Calculated properties

InAlP2:Ge (space group P-4m2) with Ge substituting 6.25% of P, [Ge_P] = 1.4×10²¹ cm⁻³, chemically ordered alloy, periodic neutral impurities, r2SCAN lattice of the undoped host, spin-orbit coupling neglected / DFT (r2SCAN) (remark: not checked against measurements) / Fermi level penetration into the valence band (rigid bands of the pure host, same hole density) 0.297 eV / g(EF) of the undoped host in the rigid-band model at equal hole concentration 9.4e+21 per eV per cm³
H interstitial in amorphous Ga-Zn-O (Ga:Zn = 1:1), N = 162 atoms, sample 4 / HISS + transition-state theory with r2SCAN prefactors (remark: a learned potential made the glass; the activation energy is too high, to judge by measurements) / Ea(D) of the defect (q = +1, 100–400 °C) 1.33 eV / log10 of the diffusion pre-exponential factor D0 in cm²/s, charge state +1, 100 to 400 °C -1.4
O vacancy near the interface of ZrO2/SiO2 on the (001) surface of Si, a-ZrO2 region, 2.8 Å from interface 3 (second interface of SiO2 with ZrO2), 4-fold coordinated to Zr / hybrid DFT (HSE06) (remark: one site in one model; shallow levels aren't counted; the defect moves or rebonds away from this site; a lower structure may be missing) / charge state of lowest formation energy with EF at the silicon valence band edge 2 e / equilibrium defect charge for the Fermi level at EC of Si 0.00 e
amorphous In-Ga-O with In:Ga = 1:2, Ga atom (bonded to 5 O at 1.86 to 2.10 Å), pristine structure from quench run 8 / LAK on r2SCAN geometries (remark: such values missed their lab check; a learned potential made the glass) / ⁷¹Ga NMR quadrupolar coupling parameter C_Q 23.8 MHz
Al3Sc [Pm-3m], freestanding (111) thin film (t = 3.07 nm), slab of 13 atomic layers, ordered F adlayer (3.5 atoms/nm²) on the top surface, 300 K, transport along [1-21] / DFT (r2SCAN) (remark: not checked against measurements) / ballistic conductance per width G/W at -0.2 eV relative to the Fermi level 14.3 G₀/nm / ballistic conductance per width G/W at -0.1 eV relative to the Fermi level 13.5 G₀/nm / ballistic conductance per width G/W at +0.1 eV relative to the Fermi level 14.2 G₀/nm / ballistic conductance per width G/W at +0.2 eV relative to the Fermi level 13.5 G₀/nm
amorphous In-Ga-O with In:Ga = 1:5, O atom (bonded to 3 Ga; to 1 In and 2 Ga without the defect; 2.49 Å from the defect) at an O vacancy with two H 3.9 and 4.1 Å away (charge 0; as two H on metals; the missing O was bonded to 3 Ga; the metals nearest to the vacant site are Ga at 2.1 Å, Ga at 2.1 Å, Ga at 2.8 Å, Ga at 2.9 Å and Ga at 2.9 Å) / DFT (r2SCAN) (remark: not checked against measurements; a learned potential made the glass; includes a lasting rearrangement of the glass; with the core hole its sign may differ) / initial-state O 1s core-level shift (CLS) from the mean O binding energy in the defect-free film 0.62 eV / O 1s binding energy shift without final-state effects, relative to the same atom in the absence of the defect 0.37 eV
zircon-type HfSiO4, V_Hf-H_i associate, charge -1, atom: O with 1 H at 0.98 Å, 1 Si at 1.64 Å and 1 Hf at 2.28 Å, 1.0 Å from the defect / DFT (r2SCAN) / QTAIM atomic charge of O in the ground state -1.49 e / Δq_Bader(O) relative to the pristine bulk -0.01 e
an O vacancy near the interface of amorphous SiO2 on β-Ga2O3(-201), 3.0 Å into the amorphous SiO2 from interface 1, at a site bonded to 2 Si / TASK (remark: one site in one model; a metastable level in HSE06; the same calculation in HSE06 missed its lab check) / thermodynamic transition level ε(+1/0) relative to the β-Ga2O3 VBM 0.94 eV
Ga-substituted ZnTe (F-43m, 3.12% Ga occupancy on the Zn site, 5.6×10²⁰ cm⁻³), periodically arranged neutral impurities, cell dimensions from r2SCAN+rVV10 for the undoped crystal, no spin-orbit interaction / DFT (r2SCAN) (remark: not checked against measurements; a negative gap means that bands overlap; its carriers are neither clearly free nor bound) / calculated occupied–unoccupied gap of the doped cell on the sampled k-grid -0.095 eV
monoclinic (P21/c) HfO2 with Be on 3.12% of the cation sites and compensating vacancies on 1.56% of the O sites, clamped to the polar phase's (001) plane at +2% biaxial strain, in its own lowest orientation, one quasi-random Hf31BeO63 cell / DFT-LDA (remark: not checked against measurements) / energy above the polar Pca2_1 film -88.0 meV per formula unit
NH2/OH/NH-terminated a-Si2N2O (1.7, 3.4 and 3.4 groups/nm², respectively), etch step (*N)(*O)2SiF + HCl(g) → (*N)(*O)SiClF + *OH (HCl breaking the Si-O back bond), at the Si initially bonded to F (1.59 Å), O (1.62 Å), O (1.62 Å) and N (1.70 Å), breaking its 1.62 Å bond, 1.18 nm² cell / rev-vdW-DF2//r2SCAN+rVV10 (remark: r2SCAN+rVV10 missed its lab check on barriers; a proton is already shared or passed in the adsorbed state; its edge-sharing tetrahedra may be unusually reactive; one patch of a glass that a learned potential made; one site of one small amorphous model; the surface is metastable, as it has a lower form) / intrinsic activation barrier (referenced to the adsorbed reactants) 1.34 eV
amorphous Ga-Zn-O with Ga:Zn = 5:1, O atom (bonded to 2 Ga and 2 Zn; to 2 Ga and 1 Zn without the defect; 3.17 Å from the defect) at an O vacancy with one H 3.9 Å away (charge +1; as H on metal; the missing O was bonded to 3 Ga; the metals nearest to the vacant site are Ga at 1.8 Å, Ga at 2.1 Å, Ga at 2.4 Å, Ga at 2.9 Å and Ga at 3.2 Å) / LAK on r2SCAN geometries (remark: such values missed their lab check; a learned potential made the glass) / C_Q(¹⁷O) 3.58 MHz
Au [Fm-3m], Ga migration by the vacancy mechanism, path: the lowest for long-range travel, on Au's site, paired with a vacancy of Au / RPBE (remark: a rival form or path lies close; the same calculation in PBEsol missed its lab check) / migration volume (positive if pressure raises the barrier) 2.4 Å^3 / minimum ∂Em/∂ε_biax over orientations, (111) plane, tensile strain positive -32 meV/% / rate of change of the diffusion barrier with equibiaxial tensile strain in the (111) plane, highest value over orientations 16 meV/% / lower limit over orientations of the slope of hopping barrier versus tensile strain, uniaxial loading along [100] -26 meV/% / upper limit over orientations of the slope of hopping barrier versus tensile strain, uniaxial loading along [100] 11 meV/%
aqueous cleavage of the Si-O bond of Si(OH)3-OC2H5 (a cluster model of deposited SiO2) by HF with H3O⁺, 3 additional explicit water molecules, 1 M preassociated etchant, alternative associative pathway, not the lowest path found / ωB97M-V/C-PCM//B3LYP-D4 (remark: this method missed its lab check) / ΔG‡ at 25 °C (maximum rise in G from the reactants or any prior minimum) 71.1 kJ/mol
interstitial H defect in the near-interface region of an amorphous HfO2/monolayer WS2 stack, within amorphous HfO2, 5.6 Å off interface 2, attached to 1 O in charge state q = +1, to 3 Hf in charge state q = -1 / r2SCAN+rVV10 (remark: one site in one model; one charge is only metastable; its depth differs with its charge; the same calculation in HSE06 missed its lab check) / thermodynamic charge transition level ε(+1/-1) relative to the valence band maximum of monolayer WS2 2.27 eV
manganese interstitial in amorphous Si3N4, charge state +2, EF at midgap, averaged over the lowest-energy site of each cell / HSE06 on r2SCAN geometries (remark: not checked against measurements; a learned potential made the glass; the guest binds to a flaw of the glass in some cells; the glass settled further in some cells) / solution energy relative to an isolated Mn atom -2.47 eV
fluorinated monoclinic HfO2(-111), with 18.3 F per nm², N atom (bonded to 2 C and Si, and to Hf of the surface; one of 2 alike) of intact adsorbed SiH(NMe2)3, coverage 0.76 per nm² / PBEsol ΔSCF on r2SCAN+rVV10 geometries (remark: not checked against measurements; the surface is metastable, as it has a lower form; a bond of the surface opens) / ΔEB(N 1s) relative to gas-phase 3DMAS (N bound to 2 C and Si) 2.73 eV
TiN [Fm-3m], ordered alloy with Cr on 1 of 8 Ti sites, neutral Ti7CrN8 cell of symmetry Fm-3m, in tension along [100], other stresses relaxed / DFT (r2SCAN) (remark: the structure may change to another form before the highest stress; the magnetic moment jumps along the path) / transverse strain ε⊥ orthogonal to [010] and the load under an applied tensile strain of 22.5% -3.0 % / transverse strain ε⊥ orthogonal to [010] and the load under an applied tensile strain of 25% -3.2 %
the aqueous oxidation of the Si-Ge bond of Si(GeH3)2(OH)-GeH3 (a cluster model of SiGe) by H2O2 with HF, 3 further explicit waters, etchant at 1 mol/L, its parts already together, multistep oxidation / PBE0-D3(BJ)/SMD//B3LYP-D4 (remark: this method missed its lab check; a structure keeps a stray imaginary mode; ωB97M-V's barriers for Ge and SiGe are far above those from measured etch rates) / ΔG‡ at 25 °C (maximum rise in G from the reactants or any prior minimum) 82.5 kJ/mol / decadic logarithm of the Eyring–Polanyi rate per bond in s⁻¹ at 25 °C with the pre-formed etchant complex at 1 mol dm⁻³ -1.7
cubic diamond (C), point defect Se_C, charge +1, spin 1/2, about Cs symmetry, nucleus: C with 4 C at 1.54 to 1.57 Å, 2.93 Å from the atom with the most spin / r2SCAN on HSE06 geometries / Voronoi spin population of the atom 0.013 electrons
amorphous multicomponent oxide with In, Ga and Zn cations in a mole ratio of 3:1:1, In atom (bonded to 6 O; to 5 O without the defect; 2.64 Å from the defect) at interstitial H (charge +1; as a hydroxyl; nearest metals Zn at 2.3 Å, In at 2.6 Å, In at 2.6 Å, In at 2.6 Å and In at 3.0 Å) / HSE06 on r2SCAN geometries (remark: such values missed their lab check, which had only other elements; a learned potential made the glass; the structure isn't a minimum in HSE06; includes a lasting rearrangement of the glass) / ¹¹⁵In NMR quadrupolar coupling parameter C_Q -126 MHz
the reaction HCHO* → CH2* + O* on Al-terminated D023-ZrAl3(110) / harmonic transition-state theory on rev-vdW-DF2 (remark: this method missed its lab check on barriers) / log10(k1/s⁻¹), forward step, T = 200 °C 7.3 / log10(k1/s⁻¹), forward step, T = 300 °C 8.2 / log10(k1/s⁻¹), forward step, T = 400 °C 8.9 / log10 of the backward rate constant in site⁻¹ s⁻¹ at 300 °C and unit coverages -9.1 / log10 of the reaction probability per incident gas molecule at 300 °C 0.0
the reaction SiHI2* → SiI2* + H* on Si-terminated Mo3Si(110) precovered with 14.8 F per nm², 1.35 nm² cell / r2SCAN+rVV10//rev-vdW-DF2 (remark: not checked against measurements; the surface itself rearranges; the layer rearranges into a higher form than its reference, and a lower one may exist; the layer rearranges into a lower form than its reference; the layer has a lower arrangement that the search missed; may include a further rebuilding of the surface) / ΔE_rxn (species adsorbed separately) -0.29 eV
baddeleyite (ZrO2), C_O-Ge_Zr associate, charge -1, spin 1/2, on the O site with 4 Zr at a mean 2.21 Å, about C1 symmetry, nucleus: Zr with 6 O at 2.07 to 2.29 Å and 1 C at 2.50 Å, 2.5 Å from the atom with the most spin / hybrid DFT (HSE06) (remark: this charge is never the stable one; the isotropic part is numerically unsure by about 3 MHz; the isotropic part lacks core polarization) / zirconium-91 principal hyperfine coupling (smallest in magnitude) -6.90 MHz / ⁹¹Zr principal hyperfine coupling constant of intermediate magnitude -7.14 MHz / zirconium-91 principal hyperfine coupling (largest in magnitude) -13.5 MHz
wurtzite GaN [P63mc], Cd on Ga's site next to Fe on Ga's site, charge -1, spin 5/2, about Cs symmetry, nucleus: Ga with 4 N at 1.90 to 1.95 Å, 3.24 Å from the atom with the most spin, mean of 2 alike / r2SCAN on HSE06 geometries / ⁶⁹Ga quadrupolar coupling constant CQ -11.3 MHz / Voronoi spin population of the atom 0.010 electrons
an extra Ru atom in amorphous TeO2, charge 0, mean over cells' lowest sites / PBEsol on r2SCAN geometries (remark: not checked against measurements; a learned potential made the glass) / E_sol vs. bulk Ru 1.49 eV / solution energy relative to an isolated Ru atom -6.28 eV
splitting of Pt(CH3)2(CO)2* into co-products Pt(CH3)2(CO)* and CO* on the (111) face of platinum / harmonic transition-state theory on optB88-vdW//rev-vdW-DF2 (remark: the same calculation in rev-vdW-DF2 missed its lab check on barriers) / log10(k1/s⁻¹), forward step, T = 200 °C 12.0 / log10(k1/s⁻¹), forward step, T = 300 °C 12.2 / log10(k1/s⁻¹), forward step, T = 400 °C 12.4 / log10 of the backward rate constant in site⁻¹ s⁻¹ at 300 °C and unit coverages 9.7 / log10 of the reaction probability per incident gas molecule at 300 °C 0.0
Al3Ir [P63/mmc], unsupported Ø 0.45 nm nanowire with [0001] axial orientation, made, 8 atoms per unit cell, composition Al6Ir2, T = 300 K, transport along the wire axis / PBEsol on rescaled r2SCAN geometries (remark: not checked against measurements; partly reconstructed from the ideal cut; run without spin, though it may be magnetic) / ballistic conductance at -0.2 eV relative to the Fermi level 1.97 G₀ / ballistic conductance at -0.1 eV relative to the Fermi level 2.03 G₀ / ballistic conductance at +0.1 eV relative to the Fermi level 1.55 G₀ / ballistic conductance at +0.2 eV relative to the Fermi level 2.22 G₀
CH4* → CH3* + H* on Si/Ti-terminated Ti5Si3(0001) / optB88-vdW//rev-vdW-DF2 (remark: the same calculation in rev-vdW-DF2 missed its lab check; the program warned about an electronic state) / activation energy from the adsorbed reactant 0.50 eV / ETS − E(gas-phase reactant) 0.26 eV
5-layer stack of H-MoTe2 in AbA BcB CaC BcB AbA stacking, sites labeled bottom to top, uppercase for anions and lowercase for cations / rev-vdW-DF2 (remark: not checked against measurements) / valence-band maximum (VBM) vs. vacuum above the slab -4.910 eV / conduction band minimum relative to the top vacuum level -4.099 eV
rutile TiO2 with 1 C for Ti in 16 formula units, stress-free, space group Cm, the ideal rutile cell's axes a ≤ b, single domain at 0 K and fixed strain / r2SCAN+rVV10 with PBEsol's Born charges and ε∞ (remark: this method missed its lab check; functionals disagree over twofold along one direction; the cell is polar, so this may be a frozen ferroelectric's response; undoped rutile TiO2 comes out much too soft) / lowest principal static dielectric constant 120 / second-largest principal static dielectric constant 142 / ε_static (largest eigenvalue) 211
Si(111)-(2×2) adatom/rest-atom model + 0.7 HCl/nm² (adsorbed on the bare surface), 1.53 nm² surface cell / r2SCAN+rVV10 (remark: a rebuilt layer, which a real surface needn't reach; from a provisional projection) / initial-state average ICOHP of the back bonds to Si left unbroken, for surface Si that gains 1 added Cl neighbors -5.01 eV / post-modification mean ICOHP of surviving Si-Si back bonds at surface Si bonded to 1 added Cl -5.42 eV